Computed values

[scalar-relativistic Hartree-Fock] isolated neutral Ni–I atom pair, lowest electronic state found, relative to the separated-atom limit (remark: not checked against measurements): interatomic potential at 2.2 Å = -0.707 eV
[scalar-relativistic ωB97M-V] isolated neutral Nb–In atom pair, lowest electronic state found, relative to the separated-atom limit (remark: not checked against measurements): interatomic potential at 0.35 Å = 8050.5 eV, interatomic potential at 0.4 Å = 5533.1 eV, interatomic potential at 0.45 Å = 3935.3 eV, interatomic potential at 0.5 Å = 2900.7 eV, interatomic potential at 0.6 Å = 1672.9 eV, interatomic potential at 0.7 Å = 987.9 eV
[scalar-relativistic ωB97M-V] an isolated pair of neutral Be and Si atoms, lowest electronic state found, relative to the separate atoms (remark: not checked against measurements): interatomic potential at 1.2 Å = 11.21 eV, interatomic potential at 1.3 Å = 7.652 eV, interatomic potential at 1.4 Å = 4.922 eV, interatomic potential at 1.5 Å = 2.662 eV, interatomic potential at 1.6 Å = 1.059 eV, interatomic potential at 1.8 Å = -0.672 eV
[scalar-relativistic LDA] isolated neutral Mg–S atom pair, lowest electronic state found, relative to the separated-atom limit (remark: not checked against measurements): interatomic potential at 0.125 Å = 9813.4 eV, interatomic potential at 0.15 Å = 7217.1 eV, interatomic potential at 0.2 Å = 4224.8 eV, interatomic potential at 0.25 Å = 2652.6 eV, interatomic potential at 0.3 Å = 1770.4 eV, interatomic potential at 0.35 Å = 1249.1 eV
[scalar-relativistic CCSD(T)] an isolated pair of neutral Be and S atoms, lowest electronic state found, relative to the separate atoms (remark: not checked against measurements): interatomic potential at 0.35 Å = 516.5 eV, interatomic potential at 0.4 Å = 370.2 eV, interatomic potential at 0.45 Å = 270.0 eV, interatomic potential at 0.5 Å = 200.6 eV, interatomic potential at 0.6 Å = 117.4 eV, interatomic potential at 0.7 Å = 74.20 eV
[scalar-relativistic CCSD(T)] isolated neutral Cu–Pb atom pair, lowest electronic state found, relative to the separated-atom limit (remark: not checked against measurements; lacks spin-orbit coupling, which matters here): interatomic potential at 1.6 Å = 11.81 eV, interatomic potential at 1.8 Å = 3.438 eV, interatomic potential at 2 Å = -0.051 eV, interatomic potential at 2.2 Å = -1.419 eV
[scalar-relativistic LDA] isolated neutral Sb–Te atom pair, lowest electronic state found, relative to the separated-atom limit (remark: not checked against measurements): interatomic potential at 0.35 Å = 9614.7 eV, interatomic potential at 0.4 Å = 6730.9 eV, interatomic potential at 0.45 Å = 4876.7 eV, interatomic potential at 0.5 Å = 3609.3 eV, interatomic potential at 0.6 Å = 2035.7 eV, interatomic potential at 0.7 Å = 1196.3 eV
[scalar-relativistic CCSD(T)] isolated neutral Cu–Ta atom pair, lowest electronic state found, relative to the separated-atom limit (remark: not checked against measurements; lacks spin-orbit coupling, which matters here): interatomic potential at 1.5 Å = 12.36 eV, interatomic potential at 1.6 Å = 7.403 eV, interatomic potential at 1.8 Å = 2.101 eV, interatomic potential at 2 Å = -0.211 eV, interatomic potential at 2.2 Å = -1.154 eV
[scalar-relativistic CCSD(T)] isolated neutral Ti–Ga atom pair, lowest electronic state found, relative to the separated-atom limit (remark: not checked against measurements): interatomic potential at 0.6 Å = 632.4 eV, interatomic potential at 0.7 Å = 369.5 eV, interatomic potential at 0.8 Å = 231.0 eV, interatomic potential at 0.9 Å = 149.2 eV, interatomic potential at 1 Å = 96.78 eV, interatomic potential at 1.1 Å = 62.86 eV
[scalar-relativistic CCSD(T)] isolated neutral Ti–W atom pair, lowest electronic state found, relative to the separated-atom limit (remark: not checked against measurements; lacks spin-orbit coupling, which matters here): interatomic potential at 1 Å = 125.1 eV, interatomic potential at 1.1 Å = 74.20 eV, interatomic potential at 1.2 Å = 43.21 eV, interatomic potential at 1.3 Å = 24.06 eV, interatomic potential at 1.4 Å = 12.40 eV, interatomic potential at 1.5 Å = 5.611 eV
[scalar-relativistic PBE0] an isolated pair of neutral Ar and Pd atoms, lowest electronic state found, relative to the separate atoms (remark: not checked against measurements): interatomic potential at 0.6 Å = 860.5 eV, interatomic potential at 0.7 Å = 517.5 eV, interatomic potential at 0.8 Å = 305.1 eV, interatomic potential at 0.9 Å = 183.3 eV, interatomic potential at 1 Å = 113.7 eV, interatomic potential at 1.1 Å = 72.60 eV
[scalar-relativistic PBE0] an isolated pair of neutral Al and Mo atoms, lowest electronic state found, relative to the separate atoms (remark: not checked against measurements): interatomic potential at 0.2 Å = 10084.2 eV, interatomic potential at 0.25 Å = 6189.4 eV, interatomic potential at 0.3 Å = 4035.0 eV, interatomic potential at 0.35 Å = 2780.3 eV, interatomic potential at 0.4 Å = 2001.6 eV, interatomic potential at 0.45 Å = 1465.8 eV
[scalar-relativistic ωB97M-V] an isolated pair of neutral Te and Xe atoms, lowest electronic state found, relative to the separate atoms (remark: not checked against measurements): interatomic potential at 0.35 Å = 10052.1 eV, interatomic potential at 0.4 Å = 7054.0 eV, interatomic potential at 0.45 Å = 5070.2 eV, interatomic potential at 0.5 Å = 3745.5 eV, interatomic potential at 0.6 Å = 2096.0 eV, interatomic potential at 0.7 Å = 1256.5 eV
[scalar-relativistic r²SCAN] isolated neutral O–V atom pair, lowest electronic state found, relative to the separated-atom limit (remark: not checked against measurements): interatomic potential at 0.4 Å = 801.1 eV, interatomic potential at 0.45 Å = 586.1 eV, interatomic potential at 0.5 Å = 426.5 eV, interatomic potential at 0.6 Å = 223.8 eV
[scalar-relativistic CCSD(T)] isolated neutral K–In atom pair, lowest electronic state found, relative to the separated-atom limit (remark: not checked against measurements): interatomic potential at 2.2 Å = 2.408 eV, interatomic potential at 2.4 Å = 1.176 eV, interatomic potential at 2.6 Å = 0.517 eV, interatomic potential at 2.8 Å = 0.033 eV, interatomic potential at 3 Å = -0.264 eV
[scalar-relativistic PBE0] isolated neutral S–Cs atom pair, lowest electronic state found, relative to the separated-atom limit (remark: not checked against measurements): interatomic potential at 0.6 Å = 927.8 eV, interatomic potential at 0.7 Å = 561.6 eV, interatomic potential at 0.8 Å = 360.7 eV, interatomic potential at 0.9 Å = 244.4 eV, interatomic potential at 1 Å = 168.4 eV, interatomic potential at 1.1 Å = 116.3 eV
[scalar-relativistic LDA] isolated neutral K–Ir atom pair, lowest electronic state found, relative to the separated-atom limit (remark: not checked against measurements): interatomic potential at 0.3 Å = 8374.1 eV, interatomic potential at 0.35 Å = 5610.2 eV, interatomic potential at 0.4 Å = 3866.8 eV, interatomic potential at 0.45 Å = 2720.7 eV, interatomic potential at 0.5 Å = 1960.7 eV, interatomic potential at 0.6 Å = 1087.9 eV
[scalar-relativistic PBE0] isolated neutral Rb–Rh atom pair, lowest electronic state found, relative to the separated-atom limit (remark: not checked against measurements): interatomic potential at 1.3 Å = 44.92 eV, interatomic potential at 1.4 Å = 27.76 eV, interatomic potential at 1.5 Å = 16.75 eV, interatomic potential at 1.6 Å = 9.718 eV, interatomic potential at 1.8 Å = 2.588 eV, interatomic potential at 2 Å = 0.146 eV
[scalar-relativistic LDA] isolated neutral P–Br atom pair, lowest electronic state found, relative to the separated-atom limit (remark: not checked against measurements): interatomic potential at 0.2 Å = 9853.7 eV, interatomic potential at 0.25 Å = 6096.0 eV, interatomic potential at 0.3 Å = 3951.8 eV, interatomic potential at 0.35 Å = 2690.6 eV, interatomic potential at 0.4 Å = 1917.3 eV, interatomic potential at 0.45 Å = 1416.7 eV
[scalar-relativistic r²SCAN] isolated neutral Zr–Te atom pair, lowest electronic state found, relative to the separated-atom limit (remark: not checked against measurements; r2SCAN's free Zr atom has a configuration that isn't the lowest in CCSD(T)): interatomic potential at 1.8 Å = 8.464 eV, interatomic potential at 2 Å = 0.778 eV, interatomic potential at 2.2 Å = -2.730 eV, interatomic potential at 2.4 Å = -4.042 eV
[scalar-relativistic PBE0] isolated neutral N–Sb atom pair, lowest electronic state found, relative to the separated-atom limit (remark: not checked against measurements): interatomic potential at 0.45 Å = 1014.3 eV, interatomic potential at 0.5 Å = 752.6 eV, interatomic potential at 0.6 Å = 424.9 eV, interatomic potential at 0.7 Å = 250.5 eV, interatomic potential at 0.8 Å = 154.3 eV, interatomic potential at 0.9 Å = 98.33 eV
[scalar-relativistic PBE0] an isolated pair of neutral He and B atoms, lowest electronic state found, relative to the separate atoms (remark: not checked against measurements): interatomic potential at 1.2 Å = 2.069 eV, interatomic potential at 1.3 Å = 1.596 eV, interatomic potential at 1.4 Å = 1.238 eV, interatomic potential at 1.5 Å = 0.956 eV, interatomic potential at 1.6 Å = 0.731 eV, interatomic potential at 1.8 Å = 0.413 eV
[scalar-relativistic r²SCAN] isolated neutral B–Ba atom pair, lowest electronic state found, relative to the separated-atom limit (remark: not checked against measurements): interatomic potential at 1 Å = 62.48 eV, interatomic potential at 1.1 Å = 40.99 eV, interatomic potential at 1.2 Å = 26.53 eV, interatomic potential at 1.3 Å = 17.06 eV, interatomic potential at 1.4 Å = 10.89 eV, interatomic potential at 1.5 Å = 6.783 eV
[scalar-relativistic PBE0] an isolated pair of neutral Y and Hg atoms, lowest electronic state found, relative to the separate atoms (remark: not checked against measurements): interatomic potential at 0.8 Å = 695.5 eV, interatomic potential at 0.9 Å = 425.0 eV, interatomic potential at 1 Å = 265.8 eV, interatomic potential at 1.1 Å = 170.5 eV, interatomic potential at 1.2 Å = 111.8 eV, interatomic potential at 1.3 Å = 74.49 eV